Computed values

With vdW-DF-C09, we obtain for the (11-20) surface of wurtzite MgO (P63mc) (9.9 Å film) an ionization energy of 5.48 eV. In the lab, MgO (Fm-3m) shows an ionisation energy of 6.7 eV (MIES). Calculations on a (11-20) film of MgZnSe2 (about 8 Å thick ({110} on the underlying cubic axes), with Te for the outermost Se) with PW91 yield an ionization energy of 5.73 eV.